First-principles data

At the HSE06 hybrid DFT level, SnGe3C2 (P3m1) (at 7.5 GPa) shows a mean atomic volume of 15.8 A^3/atom.

According to DFT (PBEsol), Ag1 Cu2 Fr1 Se2 (No. 12) has a hole effective mass (harmonic mean over directions) of 0.550 m_e, a G<sub>H</sub> of 8.35 GPa, a polycrystalline Young's modulus (Hill) of 21.51 GPa, a Hill-averaged Poisson ratio of 0.288 and a longitudinal wave velocity of the polycrystalline aggregate of 2.248 km s⁻¹.

According to PET-OMat-S (machine-learned potential), Ir5Tl (Cmmm) has a mean atomic volume of 15.8 A^3/atom.

According to DFT (PBEsol), Au1 Ba2 Cu1 O4 (No. 123) (-2% biaxial strain in the (100) plane) has an average DOS within approximately ±0.2 eV of the Fermi level of 0.645 states/eV per atom, a DOS spin polarization near E<sub>F</sub> of -20.83 %, a highest spin magnetic moment among all atomic sites of 0.120 Bohr magnetons, a strain-induced change in total energy of 6.196 meV/atom and an avg. in-plane stress (+ = tension) of -3.047 GPa.